Calculated properties

1. tetragonal La4Mn3Sb8 (I-42m): r2SCAN+SOC MAE density 0.20 MJ/m³, MAE 0.17 meV per magnetic atom, spin magnetization 0.13 T